DFT-r2SCAN run on Sc2VAsO8 (space group No. 119) finished: volume = 11.7 Å³ per atom
r2SCAN+SOC run on Ge4Si11C (space group No. 8), neutral H at an interstitial site (H_i), 32-atom supercell finished: density of states within about 0.4 eV of the Fermi energy = 0.078 states/eV per atom
DFT-r2SCAN run on BaIr (space group P63/mmc) finished: volume = 30.2 Å³ per atom
DFT-PBEsol run on (11-20)-oriented LiCeCu2P2 surface (space group No. 164), 7.9 Å thin film finished: spin polarisation of the electronic states near the Fermi level = 85.14 %, maximum site-projected spin moment = 0.880 μB